{"compound": "benzotriazole adsorbed on Ru(0001), with a quarter layer of O in hcp hollows (2×2)", "system": "adsorbed as the whole molecule, 0.99 per square nanometre", "method": "r2SCAN+rVV10", "minimum N-Ru distance between adsorbate N and surface Ru [Å]": 2.05, "largest N-N bond length change, adsorbed minus free molecule [Å]": 0.066, "largest change in C–N bond distance upon adsorption [Å]": -0.018}
{"compound": "N2 adsorbed on bare RuAl(110)", "system": "coverage 1.00 per nm², intact", "method": "rev-vdW-DF2", "minimum N-Ru distance between adsorbate N and surface Ru [Å]": 1.97}
{"compound": "NMe3 adsorbed on bare RuO2(110)", "system": "adsorbed as the whole molecule, 0.85 per square nanometre", "method": "vdW-DF2", "minimum N-Ru distance between adsorbate N and surface Ru [Å]": 2.41}
{"compound": "CH3NH2 adsorbed on Ru/Si-terminated CsCl-type RuSi(110)", "method": "rev-vdW-DF2", "nearest surface Ru distance from adsorbate N [Å]": 2.24, "r(C–H) within the adsorbate [Å]": 1.10, "r(C–N) within the adsorbate [Å]": 1.48, "longest N–H bond in the adsorbed species [Å]": 1.03}